Computed values

crystal	symmetry	method	shortest Mn–S distance [Å]	shortest Pu–S distance [Å]	shortest Na–S distance [Å]
Na4MnPu3S8	R-3m	DFT (r2SCAN)	2.68	2.76	2.89